DFT results

crystal	space group	case	functional	result
orthorhombic Y₂CrSbO₇	#74	evaluated at temperature T = 600 K	r2SCAN+U	Λ_median of heat-carrying phonons 10 nm; thermal-conductivity-weighted median phonon group velocity 3.8 km/s; median τ of heat-carrying phonons 2.2 ps
trigonal Sm₂O₂Se	#164	evaluated at temperature T = 300 K	r²SCAN	frequency below which phonons contribute 50% of κL 79 cm-1; frequency below which phonons contribute 90% of κL 132 cm-1